Calculated properties

| compound | theory | remark | result |
|---|---|---|---|
| Al(100) deposited on YScO3(001), lattice match 4 | r2SCAN+rVV10 | this method failed a lab check: work of separation | work per unit area to separate the interface into two free surfaces 1.58 J/m² |
| Li2CN2(213) deposited on TiO2(100) (P42/mnm), lattice match 3 | r2SCAN+rVV10 | - | work per unit area to separate the interface into two free surfaces 0.760 J/m²; shortest interatomic distance across the interface 1.88 Å; interfacial dipole -0.974 eV |
| Si(110) deposited on SiC(110) (F-43m) | r2SCAN+rVV10 | - | work per unit area to separate the interface into two free surfaces 3.45 J/m²; shortest interatomic distance across the interface 1.88 Å; interfacial dipole 0.140 eV |
| Pm-3m TmTl(100) on P-42m AgIn5Se8(001), fit 2 | r2SCAN+rVV10 | this method failed a lab check: work of separation | work per unit area to separate the interface into two free surfaces 3.06 J/m² |
| Pm-3m SrTiO3(100) on I4mm BaSrTi2O6(110) [perovskite (100)] | r2SCAN+rVV10 | - | work per unit area to separate the interface into two free surfaces 2.92 J/m²; shortest interatomic distance across the interface 1.93 Å; interfacial dipole -2.72 eV |
| Na(100) deposited on HfC(100) | r2SCAN+rVV10 | - | work per unit area to separate the interface into two free surfaces 0.876 J/m²; shortest interatomic distance across the interface 2.52 Å; Φ(Na) − Φ(HfC) -1.55 eV |
| Li2PdO2(001) deposited on BaSnO3(100) | r2SCAN+rVV10 | - | work per unit area to separate the interface into two free surfaces 1.93 J/m²; shortest interatomic distance across the interface 1.94 Å; interfacial dipole -0.161 eV |
| Na2O(110) deposited on tetragonal BaTiO3(110), lattice match 2 | r2SCAN+rVV10 | - | work per unit area to separate the interface into two free surfaces 1.25 J/m²; shortest interatomic distance across the interface 2.04 Å; interfacial dipole -2.99 eV |